DFT results

* ZrCr2/BP(001) stack: DFT (r2SCAN) interface energy E_int 0.42 J/m^2
* MgO(100)/GaAs(100) junction, fit 2: r2SCAN+rVV10 work of separation W_sep 0.72 J/m^2, shortest interfacial contact distance 2.01 angstrom, interfacial dipole -1.87 eV